Computed values

We ran r2SCAN on Be2ZnCdTe4 (Pm) and found that its εs is 9.7.
We ran r2SCAN on trigonal lanthanum(III) selenide (P-3m1, #164) and found that its εs is 19.3.
When ZrSn2O6 (P-31m) is calculated with PBEsol, the εs is 18.8.
We ran r²SCAN+D3(BJ)-ATM on trigonal Al2 Ba3 Mo1 O9 (P-3m1, #164) and found that its εs is 47.7.
When Cs2SiS3 (C2/m) is calculated with PBEsol, the εs is 8.2.
We ran PBEsol on tetragonal Cu2 O4 Sr1 (I41/a, #88) (remark: doubtful) and found that its εs is 12.8.
We ran r2SCAN on hexagonal Cu1 Lu1 O2 (P63/mmc, #194) and found that its εs is 10.5.
We ran PBEsol on tetragonal Ga1 Li2 Te4 Tl1 (I-4, #82) (-2% uniaxial strain along [001]) (remark: doubtful) and found that its εs is 12.7.
We ran r²SCAN+D3(BJ)-ATM on orthorhombic strontium hafnate (Cmcm, #63) (on the lattice of SrPtO3) and found that its εs is 20.1. As measured, unstrained SrHfO3 (Pnma) has a static permittivity of 31 (ceramic, at 1 MHz).
We ran PBEsol on orthorhombic Mg1 Se2 (Pnnm, #58) (remark: doubtful) and found that its εs is 11.2.
When tetragonal K1 Li1 Mo1 O4 (I-4, #82) is calculated with PBEsol, the εs is 5.1.
We ran PBEsol on monoclinic Al1 K1 Te2 (C2, #5) and found that its εs is 8.2.